{"formula": "RbKAl2O4", "sg": "Pbca", "xc": "r²SCAN", "shear elastic modulus [GPa]": 43, "Young's modulus [GPa]": 108}
{"formula": "Sr2CdP2", "sg": "Cmc21", "xc": "r²SCAN", "shear elastic modulus [GPa]": 30, "Young's modulus [GPa]": 75}
{"formula": "Se5S", "sg": "C2/c", "xc": "r2SCAN+rVV10", "shear elastic modulus [GPa]": 9, "Young's modulus [GPa]": 23}
{"formula": "Sc7As5Te2", "sg": "R-3m", "xc": "PBEsol", "shear elastic modulus [GPa]": 55, "Young's modulus [GPa]": 137}
{"formula": "VW3", "sg": "Fm-3m", "xc": "PBEsol", "shear elastic modulus [GPa]": 129, "Young's modulus [GPa]": 339}
{"formula": "ScTe (scandium monotelluride)", "sg": "P4/nmm", "xc": "r2SCAN+rVV10", "shear elastic modulus [GPa]": 34, "Young's modulus [GPa]": 87}
{"formula": "Sc7SiS5", "sg": "Cmcm", "xc": "r²SCAN", "shear elastic modulus [GPa]": 56, "Young's modulus [GPa]": 141}
{"formula": "Ni2Cu8Al", "sg": "I4/mmm", "xc": "r²SCAN", "shear elastic modulus [GPa]": 62, "Young's modulus [GPa]": 165}
{"formula": "TlV3O8", "sg": "P21/m", "xc": "r²SCAN", "shear elastic modulus [GPa]": 15, "Young's modulus [GPa]": 39}
{"formula": "Li2HfP2", "sg": "P-3m1", "xc": "r2SCAN+rVV10", "shear elastic modulus [GPa]": 57, "Young's modulus [GPa]": 135}
{"formula": "SrTi2SnO6", "sg": "I4mm", "xc": "r²SCAN", "shear elastic modulus [GPa]": 42, "Young's modulus [GPa]": 106}
{"formula": "Sc2OsB2", "sg": "Cmmm", "xc": "r²SCAN", "shear elastic modulus [GPa]": 119, "Young's modulus [GPa]": 294}
{"formula": "CaDy3WMn3B16", "sg": "Pm", "xc": "r²SCAN", "shear elastic modulus [GPa]": 194, "Young's modulus [GPa]": 441}
{"formula": "CaMg2(CO3)3", "sg": "Cc", "xc": "r²SCAN", "shear elastic modulus [GPa]": 44, "Young's modulus [GPa]": 111}
{"formula": "V8O", "sg": "P42/mnm", "xc": "r²SCAN", "shear elastic modulus [GPa]": 72, "Young's modulus [GPa]": 193}
{"formula": "Lu2CrO6", "sg": "P42/nnm", "xc": "r²SCAN", "shear elastic modulus [GPa]": 41, "Young's modulus [GPa]": 114}
{"formula": "Be5ZnAs2Se3", "sg": "Imm2", "xc": "r2SCAN+rVV10", "shear elastic modulus [GPa]": 52, "Young's modulus [GPa]": 129}
{"formula": "Ti2WRe", "sg": "Fm-3m", "xc": "PBEsol", "shear elastic modulus [GPa]": 49, "Young's modulus [GPa]": 138}
{"formula": "Ra2CuO3", "sg": "Cmcm", "xc": "r2SCAN+U", "shear elastic modulus [GPa]": 35, "Young's modulus [GPa]": 92}
{"formula": "Sc5O4N", "sg": "R-3m", "xc": "r²SCAN", "shear elastic modulus [GPa]": 126, "Young's modulus [GPa]": 310}
{"formula": "HgSbF6", "sg": "P-1", "xc": "r2SCAN+rVV10", "shear elastic modulus [GPa]": 8, "Young's modulus [GPa]": 22}
{"formula": "Ra4Ba4PtHf7O24", "sg": "P-43m", "xc": "r2SCAN+rVV10", "shear elastic modulus [GPa]": 111, "Young's modulus [GPa]": 274}
{"formula": "Ga3Al6Sb5As4", "sg": "C2", "xc": "r2SCAN+rVV10", "shear elastic modulus [GPa]": 38, "Young's modulus [GPa]": 95}
{"formula": "La7Mg2N8", "sg": "P-3m1", "xc": "PBEsol", "shear elastic modulus [GPa]": 53, "Young's modulus [GPa]": 140}
{"formula": "AlS (aluminum monosulfide)", "sg": "Pnnm", "xc": "r²SCAN", "shear elastic modulus [GPa]": 20, "Young's modulus [GPa]": 52}
{"formula": "Hf7SiO16", "sg": "P1", "xc": "r2SCAN+rVV10", "shear elastic modulus [GPa]": 76, "Young's modulus [GPa]": 201}
{"formula": "CuRu2O4", "sg": "Fd-3m", "xc": "r²SCAN", "shear elastic modulus [GPa]": 25, "Young's modulus [GPa]": 72}
{"formula": "Ba8O7", "sg": "Fm-3m", "xc": "r2SCAN+rVV10", "shear elastic modulus [GPa]": 33, "Young's modulus [GPa]": 86}
{"formula": "SmBiAl2Mo2O12", "sg": "Pc", "xc": "r2SCAN+U", "shear elastic modulus [GPa]": 95, "Young's modulus [GPa]": 234}
{"formula": "scheelite-type LuVO4", "sg": "I41/a", "xc": "r2SCAN+U", "shear elastic modulus [GPa]": 67, "Young's modulus [GPa]": 177}
{"formula": "BaSrCrMoO6", "sg": "F-43m", "xc": "r²SCAN", "shear elastic modulus [GPa]": 103, "Young's modulus [GPa]": 258}
{"formula": "TiTaRe2", "sg": "P4/mmm", "xc": "r²SCAN", "shear elastic modulus [GPa]": 127, "Young's modulus [GPa]": 330}